{"formula": "Pt3PdCo4", "sg": "I4/mmm", "xc": "HSE06 hybrid DFT", "remark": "doubtful: it relaxed to a cell whose proportions differ from the given one's by over 8%", "average DOS within approximately ±0.2 eV of the Fermi level [states/eV per atom]": 0.271, "spin polarisation in the vicinity of the Fermi level [%]": -30.86, "maximum local spin moment [μB]": 2.487}